[RPBE at r2SCAN's lattice] rhombohedral lanthanum aluminum oxide in No. 167, magnesium–nitrogen defect pair (Mg_Al–N_O), charge +2, C1 symmetry, local vibrational mode: the 2nd highest of 2 found about its light atoms (remark: its lab check passed, but had no case like this): harmonic wavenumber = 864 cm-1